DFT results

Calculations on the gas-phase reaction Sn(tBu)(NMe2)3 + H2O → Sn(NMe2)3(OH) + isobutane with transition-state theory on ωB97M-V//PBE0-D3(BJ) (remark: not checked against measurements; the barrier from the reactants' complex may be much higher) yield a log10 k_eff (s⁻¹) per molecule at 100 Pa co-reactant pressure and 200 °C of -15.1, a log10 k_eff (s⁻¹) per molecule at 100 Pa co-reactant pressure and 300 °C of -12.1 and a log10 k_eff (s⁻¹) per molecule at 100 Pa co-reactant pressure and 400 °C of -9.9.